Simulation summary

## Zr(cyclo[CCHCHCHCH])Cl3 adsorbed on Al-terminated D023-ZrAl3(110)
rev-vdW-DF2 results
Zr–Cl bond distance in the adsorbate: 2.64 angstrom